Computed values

Calculations on a N substitutional on C in LuB2C2 (space group P4/mbm) (with 12.5% nitrogen) with r2SCAN meta-GGA yield an electronic DOS in a window of about ±0.4 eV centered on the Fermi energy of 0.171 states/eV per atom. With rev-vdW-DF2, we obtain for neutral antisite C on the N sublattice in TiNb3C2N2 (space group I4/mmm) (calculated in a cell of 32 atoms) an electronic DOS in a window of about ±0.4 eV centered on the Fermi energy of 0.396 states/eV per atom. With r²SCAN+SOC, we obtain for a neutral Mg-on-Cd antisite in MgCdTe2 (space group C2/m) (48-atom cell) (remark: doubtful: the average over energy may be far from the value at the Fermi level itself, and can even change the other way) an electronic DOS in a window of about ±0.4 eV centered on the Fermi energy of 0.249 states/eV per atom. With optB86b-vdW, we obtain for a Bi substitutional on Sn (site 1 of 3) in Sn3Ge5 (space group Pmm2) (1 out of 12) an electronic DOS in a window of about ±0.4 eV centered on the Fermi energy of 0.183 states/eV per atom.